First-principles data

Ga$_2$Al$_3$P$_2$Sb$_3$ in #160
functional: DFT-r2SCAN
a: 4.152 Å
length of lattice vector c: 51.15 Å

In$_5$Ge in #65
functional: DFT-r2SCAN
a: 5.361 Å
cell parameter along the b axis: 16.43 Å
length of lattice vector c: 3.438 Å
mass density: 7.094 g/cm³
average nearest-neighbour interatomic distance: 3.084 Å
shortest nearest-neighbor distance: 2.945 Å